DFT results

r2SCAN+rVV10 gives MgHf2Ti2Hg4B4 (space group P-3m1) (partner: SrTiO3(001)) a W_adh with SrTiO₃(001) (DFT, r²SCAN+rVV10) of 0.93 J m-2.